When Sc substituting for Ti in Mn2TiSnO6 (R3) (1 in 4) is calculated with GGA-PBE, the net spin moment of the cell is 0.982 μB and the largest spin moment on one atom is 4.034 μB.
When a beta-NaFeO2-type MgSiN₂(010) slab (film thickness 13.0 Å) is calculated with LAK (remark: doubtful: it includes the strain energy of another functional's geometry), the surface energy is 2.09 J/m².
In experiments on PbSnS2 (Pnma), the optical gap is 1.05 eV. When PbSnS2 (P21/m) is calculated with HSE (remark: doubtful: the cells may differ in a second way, such as a distortion that only some of them made, so their differences needn't come from the stated change), the calculated band gap is 1.14 eV.
When a neutral vacant nitrogen site in CsNC (Amm2) (periodic cell with 36 atoms) is calculated with HSE06@PBE, the calculated widest gap near the Fermi level is 3.784 eV, the calculated gap between filled and empty levels is 3.784 eV, the net spin moment of the cell is 3 μB and the largest spin moment on one atom is 0.762 μB.